Calculated properties

crystal & space group & case & method & result \\
\hline
SbAsTe3 & C2/m, #12 & - & r²SCAN+rVV10 & shear modulus 19 GPa; modulus of elasticity 46 GPa \\
Ir2Si3Te3 & R-3, #148 & - & hybrid DFT (HSE06) & calculated smallest direct gap 1.75 eV \\
Ni3Ga2As & Pnma & (031) surface, no spin & DFT (PBEsol) & vacuum work function 4.49 eV \\
W5AuBi & P4mm & - & DFT (r2SCAN) & E_f 0.04 eV atom⁻¹ \\
GeWO5 & I4/mmm, #139 & - & r²SCAN+rVV10 & net spin moment 0.00 μB/atom \\
Ni3BiN & I4/mmm, #139 & - & r²SCAN+rVV10 & average volume per atom 14.4 Å^3/atom \\
Sc3Si4Bi3 & P2/m, #10 & - & r²SCAN+rVV10 & calculated density 6.36 g/cc; E_hull (compound itself excluded from the hull) 65 meV atom⁻¹ \\
Ca2Fe2TaN5 & C2 & - & DFT (r2SCAN) & net spin moment 0.00 μB/atom \\
BaAu2GeS4 & Pban, #50 & - & hybrid DFT (HSE06) & calculated smallest direct gap 2.48 eV \\
CdGe5Mo2O12 & P312, #149 & - & r²SCAN+U & calculated density 5.21 g/cc \\
BaCrMoTe4 & P-1, #2 & - & DFT (r2SCAN) & largest atomic magnetic moment 3.13 Bohr magnetons; magnetization 0.00 T; absolute spin polarisation at the Fermi level 0.00 %; ferromagnetic stabilization energy relative to the lowest competing magnetic order -8 meV per magnetic atom \\
Fe3C4H6S3 & C2/m & - & DFT (PBEsol) & E_f -0.33 eV atom⁻¹ \\